transition-state theory on rev-vdW-DF2//r2SCAN+rVV10 gives the reaction O-Sn(NMe2)3* + H2O → O-Sn(NMe2)2(OH)* + HNMe2 (co-reactant's ligand exchange; following O-H* + Sn(NMe2)4 → O-Sn(NMe2)3* + HNMe2; the grafted Sn is bonded to one O and one OH of the surface) on hydroxylated rutile SnO2(110), with 4.7 terminal OH and 4.7 bridging OH per nm² (1.29 nm² cell) (remark: r2SCAN+rVV10 missed its lab check on barriers; a barrierless path may exist; a lower path may exist; sensitive to the slab's thickness) a log10 of the reaction rate per free site in s⁻¹ from the gas at 1 Torr and 100 °C of -0.7, a log10 of the reaction rate per free site in s⁻¹ from the gas at 1 Torr and 200 °C of -0.2, a log10 of the reaction rate per free site in s⁻¹ from the gas at 1 Torr and 300 °C of 0.2, a log10 of the reaction rate per free site in s⁻¹ from the gas at 1 Torr and 400 °C of 0.5, a log10[k(100 °C)/s⁻¹], starting from the adsorbed state of 1.7 and a log10[k(200 °C)/s⁻¹], starting from the adsorbed state of 4.1.
transition-state theory on ωB97M-V//r2SCAN+rVV10 with a CCSD(T) cluster correction gives the reaction PH3(g) + H* → PH2* + H2(g) (exchange with a surface group; the two bonds swap partners) at a surface Si atom on H-covered pseudomorphic Si0.5Ge0.5(001)-2×1 with the in-plane lattice of Si, film strain −2.0% (2.36 nm² surface cell) (remark: not checked against measurements; one random arrangement of the alloy) a log10 of the reaction rate per free site in s⁻¹ from the gas at 1 Torr and 400 °C of -14.1, a log10 of the reaction rate per free site in s⁻¹ from the gas at 1 Torr and 600 °C of -10.1, a log10 of the reaction rate per free site in s⁻¹ from the gas at 1 Torr and 800 °C of -7.6, a log10 of the reaction rate per free site in s⁻¹ from the gas at 1 Torr and 1000 °C of -5.8, a log10[k(400 °C)/s⁻¹], starting from the adsorbed state of -6.6 and a log10[k(600 °C)/s⁻¹], starting from the adsorbed state of -2.4.
transition-state theory on HSE06-D3(BJ)//r2SCAN+rVV10 with a CCSD(T) cluster correction predicts that the reaction O-SiH2(NEt2)* + H → O-SiH2(NEtCHMe)* + H2 (hydrogen abstraction by a radical; following O-H* + SiH2(NEt2)2 → O-SiH2(NEt2)* + HNEt2; the grafted Si is bonded to one O of the surface) on α-cristobalite SiO2(101) with 4.9 single silanols per nm² (1.63 nm² cell) (remark: not checked against measurements) has a log10 of the reaction rate per free site (s⁻¹) from the gas phase at 1 Torr and 100 °C of 2.1, a log10 of the reaction rate per free site (s⁻¹) from the gas phase at 1 Torr and 200 °C of 2.8, a log10 of the reaction rate per free site (s⁻¹) from the gas phase at 1 Torr and 300 °C of 3.2 and a log10 of the reaction rate per free site (s⁻¹) from the gas phase at 1 Torr and 400 °C of 3.5.
transition-state theory on rev-vdW-DF2//r2SCAN+rVV10 predicts that the reaction SiH4(g) + Cl* → H* + SiH3Cl(g) (exchange with a surface group; the two bonds swap partners) at a surface Si atom on Cl-covered Si(001)-2×1, strained by −3.0% in its plane (2.22 nm² cell) (remark: not checked against measurements) has a log10 of the reaction rate per free site in s⁻¹ from the gas at 1 Torr and 400 °C of -8.7, a log10 of the reaction rate per free site in s⁻¹ from the gas at 1 Torr and 600 °C of -6.0, a log10 of the reaction rate per free site in s⁻¹ from the gas at 1 Torr and 800 °C of -4.3 and a log10 of the reaction rate per free site in s⁻¹ from the gas at 1 Torr and 1000 °C of -3.0.
transition-state theory on r2SCAN+rVV10 gives the reaction SiH3CH3(g) → SiH2CH3* + H* (dissociative adsorption) at the two atoms of one dimer (bare Si and bare Si) on clean Si0.75Ge0.25(001)-(2×1) surface, pseudomorphically strained to Si (−1.0% strain) (2.36 nm² surface cell) (remark: this method missed its lab check on barriers; one random arrangement of the alloy) a log10 of the reaction rate per free site in s⁻¹ from the gas at 1 Torr and 400 °C of 3.4, a log10 of the reaction rate per free site in s⁻¹ from the gas at 1 Torr and 600 °C of 3.1, a log10 of the reaction rate per free site in s⁻¹ from the gas at 1 Torr and 800 °C of 2.9, a log10 of the reaction rate per free site in s⁻¹ from the gas at 1 Torr and 1000 °C of 2.9, a log10[k(400 °C)/s⁻¹], starting from the adsorbed state of 9.5 and a log10[k(600 °C)/s⁻¹], starting from the adsorbed state of 10.2.
transition-state theory on RPBE//r2SCAN+rVV10 gives the etch step *Mo + *OH + HCl(g) → *Mo-Cl + H2O(g) (HCl turning OH into H2O; once the site has reacted with 1 HCl) on Mo(110), with half a layer of O in threefold hollows (2×1) (1.12 nm² surface cell) (remark: not checked against measurements) a log10 of the reaction rate per free site (s⁻¹) from the gas at 1 Torr and 25 °C of -4.1, a log10 of the reaction rate per free site (s⁻¹) from the gas at 1 Torr and 250 °C of -0.9 and a log10 of the reaction rate per free site (s⁻¹) from the gas at 1 Torr and 600 °C of 0.9.
transition-state theory on rev-vdW-DF2//r2SCAN+rVV10 gives the etch step CH3Cl(g) → CH3 (on 1 O) + Cl (on 1 Ti) (CH3Cl breaking its C-Cl bond) on bare rutile-phase TiO2(110) slab (1.15 nm² surface cell) (remark: not checked against measurements; sensitive to the slab's thickness) a log10 of the reaction rate per free site (s⁻¹) from the gas at 1 Torr and 25 °C of -17.5, a log10 of the reaction rate per free site (s⁻¹) from the gas at 1 Torr and 250 °C of -9.3, a log10 of the reaction rate per free site (s⁻¹) from the gas at 1 Torr and 600 °C of -4.7, a log10 of the kinetic constant in s⁻¹ for the adsorbed molecule passing over the barrier at 25 °C of -16.2, a log10 of the kinetic constant in s⁻¹ for the adsorbed molecule passing over the barrier at 250 °C of -4.1 and a log10 of the kinetic constant in s⁻¹ for the adsorbed molecule passing over the barrier at 600 °C of 2.3.
transition-state theory on rev-vdW-DF2//r2SCAN+rVV10 gives the reaction O-H* + InCp → O-In* + CpH (first ligand exchange) on hydroxylated β-Ga2O3(010) surface (5.8 terminal OH nm⁻², 5.8 bridging OH nm⁻²) (1.37 nm² surface cell) (remark: r2SCAN+rVV10 missed its lab check on barriers) a log10 of the reaction rate per free site in s⁻¹ from the gas at 1 Torr and 100 °C of 2.4, a log10 of the reaction rate per free site in s⁻¹ from the gas at 1 Torr and 200 °C of 2.2, a log10 of the reaction rate per free site in s⁻¹ from the gas at 1 Torr and 300 °C of 2.1, a log10 of the reaction rate per free site in s⁻¹ from the gas at 1 Torr and 400 °C of 2.1, a log10[k(100 °C)/s⁻¹], starting from the adsorbed state of 6.3 and a log10[k(200 °C)/s⁻¹], starting from the adsorbed state of 7.7.
transition-state theory on r2SCAN+rVV10 predicts that the etch step (*N)3SiF + HF(g) → (*N)2SiF2 + *NH (HF breaking the Si-N back bond) on amorphous Si3N4 with 4.3 NH2 and 4.3 NH per nm² (at the Si that starts bonded to F at 1.61, N at 1.74, N at 1.74 and N at 1.75 Å, whose 1.75 Å bond breaks, 1.16 nm² cell) (remark: this method missed its lab check on barriers; its edge-sharing tetrahedra may be unusually reactive; one patch of a glass that a learned potential made; one site of one small amorphous model; the surface is metastable, as it has a lower form) has a log10 of the reaction rate per free site in s⁻¹ from the gas phase at 1 Torr and 250 °C of -8.6, a log10 of the reaction rate per free site in s⁻¹ from the gas phase at 1 Torr and 600 °C of -4.2, a log base 10 of the per-second reaction rate constant of the adsorbed species at 25 °C of -17.9, a log base 10 of the per-second reaction rate constant of the adsorbed species at 250 °C of -5.1 and a log base 10 of the per-second reaction rate constant of the adsorbed species at 600 °C of 1.8.
transition-state theory on ωB97M-V//r2SCAN+rVV10 gives the ligand transfer F* + SiCl2(CH3)2 → Cl* + SiFCl(CH3)2, which hands Cl to a top Hf atom (originally bonded to 6 F) on HfF4 in amorphous form (1.39 nm² surface cell) (remark: r2SCAN+rVV10 missed its lab check on barriers; one site of one small amorphous model) a log10 of the reaction rate per free site (s⁻¹) from the gas at 1 Torr and 150 °C of 0.3, a log10 of the reaction rate per free site (s⁻¹) from the gas at 1 Torr and 250 °C of 0.2, a log10 of the reaction rate per free site (s⁻¹) from the gas at 1 Torr and 350 °C of 0.2, a log10 of the kinetic constant in s⁻¹ for the adsorbed molecule passing over the barrier at 150 °C of 4.7, a log10 of the kinetic constant in s⁻¹ for the adsorbed molecule passing over the barrier at 250 °C of 6.2 and a log10 of the kinetic constant in s⁻¹ for the adsorbed molecule passing over the barrier at 350 °C of 7.1.
transition-state theory on rev-vdW-DF2//r2SCAN+rVV10 predicts that the reaction C2H4(g) → C2H4* (addition to dangling bonds; one C atom bonds to each site) at two neighbouring atoms of a step's edge (bare C and bare C) on 4H-polytype SiC, (0001) surface with bilayer steps, remaining dangling bonds terminated by H (2.62 nm² surface cell) (remark: r2SCAN+rVV10 missed its lab check on barriers; a spin crossing wasn't calculated; a structure isn't fully relaxed; its electronic state is in doubt) has a log10 of the reaction rate per free site in s⁻¹ from the gas at 1 Torr and 1100 °C of 2.0, a log10 of the reaction rate per free site in s⁻¹ from the gas at 1 Torr and 1350 °C of 2.2 and a log10 of the reaction rate per free site in s⁻¹ from the gas at 1 Torr and 1600 °C of 2.3.
transition-state theory on RPBE//r2SCAN+rVV10 predicts that the reaction SiH4(g) → SiH3* + H* (dissociative adsorption) at the two atoms of one dimer (bare Si and bare Si) on bare Si(001)-2×1 surface with one Sb atom buried just below the reaction site (2.36 nm² surface cell) (remark: r2SCAN+rVV10 missed its lab check on barriers; a barrierless path may exist; its electronic state is in doubt) has a log10 of the reaction rate per free site in s⁻¹ from the gas at 1 Torr and 400 °C of -0.9, a log10 of the reaction rate per free site in s⁻¹ from the gas at 1 Torr and 600 °C of 0.0, a log10 of the reaction rate per free site in s⁻¹ from the gas at 1 Torr and 800 °C of 0.6 and a log10 of the reaction rate per free site in s⁻¹ from the gas at 1 Torr and 1000 °C of 1.1.
transition-state theory on r2SCAN+rVV10 gives the reaction CH3(g) + H* → CH4(g) (abstraction by a radical) at a surface N adatom on H-covered GaN(0001) surface with (2×2) periodicity and N adatoms (1.05 nm² surface cell) (remark: this method missed its lab check on barriers; a higher saddle may lie on the way; the barrier may be largely the molecule's release from another site) a log10 of the reaction rate per free site in s⁻¹ from the gas at 1 Torr and 700 °C of 2.1, a log10 of the reaction rate per free site in s⁻¹ from the gas at 1 Torr and 900 °C of 2.5 and a log10 of the reaction rate per free site in s⁻¹ from the gas at 1 Torr and 1100 °C of 2.8.
transition-state theory on rev-vdW-DF2//r2SCAN+rVV10 gives the etch step CF4(g) → CF3 (on 1 O) + F (on 2 In) (CF4 breaking its C-F bond) on bare (111) surface of cubic bixbyite In2O3 (1.78 nm² surface cell) (remark: not checked against measurements) a log10 of the reaction rate per free site in s⁻¹ from the gas phase at 1 Torr and 25 °C of -26.4, a log10 of the reaction rate per free site in s⁻¹ from the gas phase at 1 Torr and 250 °C of -14.1, a log10 of the reaction rate per free site in s⁻¹ from the gas phase at 1 Torr and 600 °C of -7.3, a log base 10 of the per-second reaction rate constant of the adsorbed species at 25 °C of -19.7 and a log base 10 of the per-second reaction rate constant of the adsorbed species at 250 °C of -6.1.
transition-state theory on rev-vdW-DF2//r2SCAN+rVV10 gives the reaction PH3(g) → PH2* + H* (dissociative adsorption) at the two atoms of one dimer (bare Si and bare Si) on clean Si(001)-2×1, with one Sn atom just under the site (2.36 nm² cell) (remark: r2SCAN+rVV10 missed its lab check on barriers) a log10 of the reaction rate per free site in s⁻¹ from the gas at 1 Torr and 400 °C of 4.9, a log10 of the reaction rate per free site in s⁻¹ from the gas at 1 Torr and 600 °C of 4.3, a log10 of the reaction rate per free site in s⁻¹ from the gas at 1 Torr and 800 °C of 4.0 and a log10 of the reaction rate per free site in s⁻¹ from the gas at 1 Torr and 1000 °C of 3.8.
transition-state theory on RPBE//r2SCAN+rVV10 gives the reaction NH3(g) → NH2* + H* (dissociative adsorption) at the two atoms of one dimer (bare Ge and bare Ge) on 2×1-reconstructed Ge(001), otherwise H-terminated (2.56 nm² surface cell) (remark: r2SCAN+rVV10 missed its lab check on barriers) a log10 of the reaction rate per free site in s⁻¹ from the gas at 1 Torr and 300 °C of -3.2, a log10 of the reaction rate per free site in s⁻¹ from the gas at 1 Torr and 400 °C of -2.4, a log10 of the reaction rate per free site in s⁻¹ from the gas at 1 Torr and 500 °C of -1.8, a log10[k(300 °C)/s⁻¹], starting from the adsorbed state of 2.0, a log10[k(400 °C)/s⁻¹], starting from the adsorbed state of 3.5 and a log10[k(500 °C)/s⁻¹], starting from the adsorbed state of 4.6.
transition-state theory on HSE06-D3(BJ)//r2SCAN+rVV10 gives the etch step (*NH)2(*O)Si(OH) + HF(g) → (*NH)2(*O)SiF + H2O(g) (HF replacing OH) on amorphous Si2N2O terminated with 1.7 NH2, 3.4 OH and 3.4 NH groups per nm² (Si site with initial bond lengths Si-O 1.62, 1.66 Å and Si-N 1.70, 1.73 Å, breaking the 1.62 Å bond, 1.18 nm² cell) (remark: r2SCAN+rVV10 missed its lab check on barriers; its edge-sharing tetrahedra may be unusually reactive; one patch of a glass that a learned potential made; one site of one small amorphous model; the surface is metastable, as it has a lower form) a log10 of the reaction rate per free site in s⁻¹ from the gas phase at 1 Torr and 25 °C of -11.0, a log10 of the reaction rate per free site in s⁻¹ from the gas phase at 1 Torr and 250 °C of -5.3, a log10 of the reaction rate per free site in s⁻¹ from the gas phase at 1 Torr and 600 °C of -2.2, a log base 10 of the per-second reaction rate constant of the adsorbed species at 25 °C of -10.2, a log base 10 of the per-second reaction rate constant of the adsorbed species at 250 °C of -0.6 and a log base 10 of the per-second reaction rate constant of the adsorbed species at 600 °C of 4.5.
transition-state theory on rev-vdW-DF2//r2SCAN+rVV10 gives the etch step *InCl2 + Cl2(g) → *InCl2-Cl + Cl (on 1 As and 1 In) (Cl2 splitting its Cl-Cl bond; once the site has reacted with 2 Cl2) on clean In0.5Ga0.5As(110) slab (1.46 nm² surface cell) (remark: not checked against measurements; a barrierless path may exist; a lower path may exist; a surface atom is also pulled from its site; the alloy is an ordered stand-in; the saddle may be that of another motion) a log10 of the reaction rate per free site (s⁻¹) from the gas at 1 Torr and 600 °C of 4.0, a log10(k/s⁻¹) from an intermediate at 25 °C of 8.4, a log10(k/s⁻¹) from an intermediate at 250 °C of 10.0 and a log10(k/s⁻¹) from an intermediate at 600 °C of 10.8.
transition-state theory on ωB97M-V//r2SCAN+rVV10 predicts that the ligand transfer F* + SiBr4 → Br* + SiFBr3, which hands Br to the added Al atom (originally bonded to 5 F) on α-AlF3(01-12) with one added AlF3 unit (1.92 nm² cell) (remark: r2SCAN+rVV10 missed its lab check on barriers; a higher saddle may lie on the way; a lower path may exist; the barrier may be largely the molecule's release from another site) has a log10 of the reaction rate per free site (s⁻¹) from the gas at 1 Torr and 150 °C of -8.0, a log10 of the reaction rate per free site (s⁻¹) from the gas at 1 Torr and 250 °C of -6.3, a log10 of the reaction rate per free site (s⁻¹) from the gas at 1 Torr and 350 °C of -5.1, a log10 of the kinetic constant in s⁻¹ for the adsorbed molecule passing over the barrier at 150 °C of -3.8, a log10 of the kinetic constant in s⁻¹ for the adsorbed molecule passing over the barrier at 250 °C of -0.6 and a log10 of the kinetic constant in s⁻¹ for the adsorbed molecule passing over the barrier at 350 °C of 1.5.
transition-state theory on rev-vdW-DF2//r2SCAN+rVV10 gives the ligand transfer F* + SiCl2(CH3)2 → Cl* + SiFCl(CH3)2, which hands Cl to a top Zr atom (originally bonded to 5 F and 3 O) on ZrO2(-111) (monoclinic, fluorinated surface, 18.0 F/nm²) (1.33 nm² surface cell) (remark: r2SCAN+rVV10 missed its lab check on barriers; the products lie above the transition state; the starting site has a lower form; the surface is metastable, as it has a lower form) a log10 of the reaction rate per free site (s⁻¹) from the gas at 1 Torr and 150 °C of -8.3, a log10 of the reaction rate per free site (s⁻¹) from the gas at 1 Torr and 250 °C of -6.7, a log10 of the reaction rate per free site (s⁻¹) from the gas at 1 Torr and 350 °C of -5.6, a log10 of the kinetic constant in s⁻¹ for the adsorbed molecule passing over the barrier at 150 °C of -1.4, a log10 of the kinetic constant in s⁻¹ for the adsorbed molecule passing over the barrier at 250 °C of 1.0 and a log10 of the kinetic constant in s⁻¹ for the adsorbed molecule passing over the barrier at 350 °C of 2.7.
transition-state theory on ωB97M-V//r2SCAN+rVV10 predicts that the etch step *In + *PH2 + HCl(g) → *In-Cl + PH3(g) (HCl turning PH2 into PH3; once the site has reacted with 2 HCl) on clean InP(110) slab (1.47 nm² surface cell) (remark: not checked against measurements; a higher saddle may lie on the way; the barrier may be largely the molecule's release from another site; the reference surface relaxed to a lower form) has a log10 of the reaction rate per free site (s⁻¹) from the gas at 1 Torr and 25 °C of -0.3, a log10 of the reaction rate per free site (s⁻¹) from the gas at 1 Torr and 250 °C of 0.6, a log10 of the reaction rate per free site (s⁻¹) from the gas at 1 Torr and 600 °C of 1.3, a log10 of the kinetic constant in s⁻¹ for the adsorbed molecule passing over the barrier at 25 °C of 2.1, a log10 of the kinetic constant in s⁻¹ for the adsorbed molecule passing over the barrier at 250 °C of 6.9 and a log10 of the kinetic constant in s⁻¹ for the adsorbed molecule passing over the barrier at 600 °C of 9.4.
transition-state theory on RPBE//r2SCAN+rVV10 predicts that the reaction H2(g) → H* + H* (dissociative adsorption; H goes to the Al rest atom and H to the Al adatom) at an adatom and the nearest rest atom (bare Al and bare Al) on clean AlN(0001)-2×2 with Al adatoms (1.00 nm² cell) (remark: r2SCAN+rVV10 missed its lab check on barriers) has a log10 of the reaction rate per free site (s⁻¹) from the gas phase at 1 Torr and 1100 °C of 3.5, a log10 of the reaction rate per free site (s⁻¹) from the gas phase at 1 Torr and 1350 °C of 3.6 and a log10 of the reaction rate per free site (s⁻¹) from the gas phase at 1 Torr and 1600 °C of 3.6.
transition-state theory on HSE06-D3(BJ)//r2SCAN+rVV10 predicts that the reaction PH3(g) → PH2* + H* (dissociative adsorption; PH2 goes to the Si atom and H to the P atom) at the two atoms of one dimer (bare Si and bare P) on clean Si(001)-(2×1) surface (2.36 nm² surface cell) (remark: r2SCAN+rVV10 missed its lab check on barriers; a lower path may exist; its electronic state is in doubt) has a log10 of the reaction rate per free site in s⁻¹ from the gas at 1 Torr and 400 °C of 3.1, a log10 of the reaction rate per free site in s⁻¹ from the gas at 1 Torr and 600 °C of 3.0, a log10 of the reaction rate per free site in s⁻¹ from the gas at 1 Torr and 800 °C of 3.0 and a log10 of the reaction rate per free site in s⁻¹ from the gas at 1 Torr and 1000 °C of 3.0.
transition-state theory on RPBE//r2SCAN+rVV10 gives the ligand transfer F* + AlCl(CH3)2 → Cl* + AlF(CH3)2, which hands Cl to a top Al atom (originally bonded to 3 O and 3 F) on fluorinated α-phase Al2O3(0001) with 15.3 F per square nanometre (1.37 nm² surface cell) (remark: r2SCAN+rVV10 missed its lab check on barriers; a surface atom is also pulled from its site; the products lie above the transition state) a log10 of the reaction rate per free site (s⁻¹) from the gas at 1 Torr and 150 °C of -20.1, a log10 of the reaction rate per free site (s⁻¹) from the gas at 1 Torr and 250 °C of -16.1 and a log10 of the reaction rate per free site (s⁻¹) from the gas at 1 Torr and 350 °C of -13.4.